| compound | system | theory | shortest bond length from W to the ligand's phenolic O [Å] | longest bond length from W to the ligand's phenolic O [Å] | bond length from W to the ligand's phenolic OH [Å] | W–O distance (terminal oxo) [Å] |
|---|---|---|---|---|---|---|
| [WO(C$_{6}$H$_{4}$O$_{2}$)(C$_{6}$H$_{5}$O$_{2}$)$_{2}$] species in an aqueous medium | distorted octahedral, singlet, ligand bound by 4 phenolic O and 1 phenolic OH, protonated at coordinated phenolic O and phenolic O; ligand, in any protonation state: catecholate | B3LYP-D4/C-PCM with no outer waters | 1.893 | 1.987 | 2.409 | 1.717 |